Computed values

## ThSn2O6 [C2/m]
r2SCAN meta-GGA results
incompressibility: 148 GPa

## Be2GeSiAs4 [P21]
r2SCAN+rVV10 results
incompressibility: 82 GPa

## Nb3Se8I4 [P2/m]
r2SCAN+rVV10 results
net magnetization: 0.00 μ_B/atom

## YZn3AlTi3O12 [R-3], neutral V(O)
r2SCAN meta-GGA results
total magnetic moment change ΔM upon vacancy formation: 0.00 Bohr magnetons